crystal	system	method	remark	ν̃_harm [cm^-1]
OH-terminated α-cristobalite SiO2(101) with 4.9 single Si-OH groups per nm²	band of the torsion of OH bonded to Si (one mode per cell) at the reacting site before the step O-HfCl3* + MeNH2 → O-HfCl2(NHMe)* + HCl (earlier: HfCl4 binds at O-H and loses Cl as HCl), 1.6 nm² supercell	DFT-PBEsol	such values missed their lab check in r2SCAN+rVV10	529